Simulation summary

[PET-MAD-S 1.6 (machine-learned potential)] HfAl2F8 in C2/m, No. 12, at the lattice parameters of HfGa2F8: modulus of rigidity (Hill average) = 30.55 GPa, polycrystalline Young's modulus (Hill) = 73.92 GPa, ν (Hill average) = 0.210, polycrystalline longitudinal sound velocity = 4.468 km s⁻¹, polycrystalline transverse sound velocity = 2.708 km s⁻¹, Debye temperature from elastic wave velocities = 370.3 K